Calculated properties

triclinic Sr2ZnAlIn2 [P1, no. 1] | r2SCAN | a-axis lattice constant 4.853 Å | cell parameter along the b axis 6.283 Å | c lattice constant 6.237 Å | mass density 5.112 g/cc | average nearest-neighbor distance 2.991 Å | average distance between Zn and its 4 nearest neighbours 2.832 Å
trigonal Sn4Ge7Si [P3m1, no. 156], ε_biax = -3% in the (0001) plane | WC | calculated E_gap 0.00 eV
ScCo2Al [Fm-3m] | PBEsol (remark: without LO-TO splitting) | highest phonon wavenumber at q = 0 (without LO–TO splitting) 332 cm^-1
monoclinic MoO2I2 [C2/c, no. 15], at p = 6 GPa | vdW-DF-cx | density of states within about 0.2 eV of the Fermi energy 0.210 states/eV per atom